Calculated properties

Si: the Si(001) surface with 2 Br and 2 Si added, structure b1faf4 was studied in PBEsol, where its energy relative to the starting structure equals -1.90 eV.